Calculated properties

Task: estimate the PBEsol result for interstitial H at the Σ3 (111)[1-10] symmetric tilt grain boundary in diamond-cubic Si (charge +1, one solute atom per 1.16 nm²) (remark: not checked against measurements; no finite-size charge correction).
Answer: lowest segregation energy, referenced to an interstitial site in bulk Si (negative values favour segregation) -0.08 eV